According to r²SCAN, Al2BaC2 (P21/m) has a net spin moment of 0.0 μB/atom.
At the r2SCAN+U level, WAs2O7 (C2) (remark: the crystal is unstable) shows a ΔE for O2 release of 0.81 eV per molecule.
According to r2SCANh, PtSb32O47 (P1) has a mean atomic volume of 17 A^3/atom.
At the r²SCAN level, CuMg2 (Fddd) shows a formation energy from the elements of -0.1 eV per atom. In experiments on it, the formation enthalpy is -28.8 kJ/mol (298 K).